According to r²SCAN with semicore states, an O atom (bonded to 1 In and 2 Ga at 1.80 to 2.38 Å) in a-InGaZnO₄ (cooling rate 270 K/ps) (defect-free, quenched sample 1) (remark: such values missed their lab check; a learned potential made the glass) has a ¹⁷O QCC (C_Q) of 4.64 MHz.
According to HSE06 on r²SCAN geometries, an O atom (bonded to 3 In and 1 Zn; 2.79 Å from the defect) at an O vacancy holding one H (charge -1; as H on metal; the missing O was bonded to 1 In, 1 Ga and 2 Zn; nearest metals In at 1.4 Å, In at 2.1 Å, In at 2.1 Å, Zn at 3.0 Å and Ga at 3.4 Å) in amorphous 4:2:3 indium-gallium-zinc oxide (remark: such values missed their lab check; a learned potential made the glass; metals trap two of the electrons, and in HSE06 such forms are almost never as stable as charge +1) has a ¹⁷O QCC (C_Q) of 4.04 MHz.
At the LAK on r²SCAN geometries level, an O atom (bonded to 3 In at 2.10 to 2.13 Å) in amorphous 10:1:1 indium-gallium-zinc oxide (defect-free, quenched sample 4) (remark: such values missed their lab check; a learned potential made the glass) shows a ¹⁷O QCC (C_Q) of 3.10 MHz.
According to HSE06 on r²SCAN geometries, an O atom (bonded to 1 In, 1 Ga and 1 Zn; 3.85 Å from the defect) at interstitial H (charge +1; as a hydroxyl; nearest metals Ga at 2.4 Å, Zn at 2.7 Å, Zn at 2.8 Å, Zn at 2.9 Å and Ga at 3.0 Å) in amorphous 3:1:1 indium-gallium-zinc oxide (remark: such values missed their lab check; a learned potential made the glass) has a ¹⁷O QCC (C_Q) of 3.71 MHz.
At the r²SCAN with semicore states level, an O atom (bonded to 2 In and 2 Ga at 1.86 to 2.37 Å) in non-crystalline In-Ga oxide of metal composition In:Ga = 1:1 (defect-free, quenched sample 4) (remark: such values missed their lab check; a learned potential made the glass) shows a ¹⁷O QCC (C_Q) of 3.08 MHz.
At the DFT-r2SCAN level, an O atom (bonded to 3 In at 2.03 to 2.13 Å) (the 3rd highest in coupling of 3 such) in am-In₂O₃ (defect-free, quenched sample 4) (remark: such values missed their lab check; a learned potential made the glass) shows a ¹⁷O QCC (C_Q) of 3.66 MHz and an asymmetry parameter η of the electric field gradient tensor of 0.31.